Ga₃Al₂P₄As in R3m, #160 was studied in r2SCAN, where its density equals 3.685 g/cm³, its mean distance to the nearest neighbour equals 2.372 Å, its lattice constant a equals 3.891 Å, its lattice constant c equals 47.63 Å and its mean distance from the Ga site to its 4 nearest neighbours equals 2.389 Å.
Within HSE06, TlPbGeO₃F in P6̄m2, #187 is found to have a density of 6.439 g/cm³, a mean distance to the nearest neighbour of 2.053 Å, a lattice constant a of 5.902 Å, a lattice constant c of 4.712 Å and a mean distance from the Tl site to its 6 nearest neighbours of 2.919 Å.
Within r2SCAN, Zn2SSe in I41/amd is found to have a density of 5.724 g/cm³, a mean distance to the nearest neighbour of 2.522 Å, a lattice constant a of 5.197 Å, a lattice constant c of 10.39 Å and a mean distance from the Zn site to its 6 nearest neighbours of 2.599 Å.
NbMn8Co3 in P3m1 was studied in PBEsol, where its density equals 8.806 g/cm³, its mean distance to the nearest neighbour equals 2.333 Å, its lattice constant a equals 4.559 Å, its lattice constant c equals 7.431 Å and its mean distance from the Co site to its 16 nearest neighbours equals 2.687 Å.
PtNi in R-3m (spins alternating (0001) planes) was studied in PBEsol, where its density equals 16.28 g/cm³ and its mean distance to the nearest neighbour equals 2.597 Å.
CaAgCl₄ in I4/mcm, #140 was studied in r2SCAN, where its density equals 3.294 g/cm³, its mean distance to the nearest neighbour equals 2.526 Å, its lattice constant a equals 6.783 Å, its lattice constant c equals 12.70 Å and its mean distance from the Cl site to its first shell of neighbours equals 2.455 Å.
Within r2SCAN, YTaO₄ in P4̄m2, #115 is found to have a density of 8.086 g/cm³, a mean distance to the nearest neighbour of 2.099 Å, a lattice constant a of 3.568 Å, a lattice constant c of 5.384 Å and a mean distance from the Y site to its 4 nearest neighbours of 2.177 Å. In the lab, YTaO4 (phase not stated) shows a density of 7.5 g/cm³ (Nb-activated phosphor).
C32H34N2O2Te2 in P-1 was studied in r2SCAN+D3(BJ), where its density equals 1.831 g/cm³, its mean distance to the nearest neighbour equals 1.174 Å, its lattice constant b equals 8.400 Å and its mean distance from the Te site to its 2 nearest neighbours equals 2.074 Å.